First-principles data

Hf3Cu4Si2 (P-62m) was studied in r²SCAN, where its Hf 5d PDOS at EF (states/eV/Hf atom) equals 0.62, its Cu 3d PDOS at EF (states/eV/Cu atom) equals 0.11 and its Si 3p PDOS at EF (states/eV/Si atom) equals 0.11.

AuAlBr5 (C2/c) was studied in r2SCAN+rVV10, where its average volume per atom equals 31 Å³/atom.